First-principles data

Compound & Case & Method & Remark & Result \\
\hline
double-layer α-In2Se3 with an AbBcA lower layer (4-fold side down) and a BaCcB upper layer (4-fold side up) & biaxially strained by -4%, stacking written from the bottom layer up, anion sites capitalized & HSE06-D3(BJ) on r²SCAN+rVV10 geometries & not checked against measurements; a layer's own planes slip at some shifts, so it may keep its form only by symmetry & ΔV (top vacuum − bottom vacuum) 11.4 mV \\
bilayer of PtSSe (S-Pt-Se from the bottom) on H-MoTe2 in AbA AcB stacking & atomic planes listed from the bottom, A/B/C for anions, layers strained to share one in-plane unit cell & optB86b-vdW & not checked against measurements & ΔV (top vacuum − bottom vacuum) 496.4 mV \\
a bilayer of WSSe (S-W-Se from the bottom) on MoSSe (Se-Mo-S from the bottom) in AbA AbA stacking & sites lettered from the bottom, anions in capitals, strained to a common lattice & HSE06-D3(BJ) on r²SCAN+rVV10 geometries & not checked against measurements & ΔV (top vacuum − bottom vacuum) -25.7 mV \\
4L WS2 (AbA BaB AcA CaC) & stacking order: bottom → top, anions: uppercase & HSE06-D3(BJ) on r²SCAN+rVV10 geometries & not checked against measurements & ΔV (top vacuum − bottom vacuum) -49.3 mV; 2D electric polarization along the upward surface normal -0.437 pC/m \\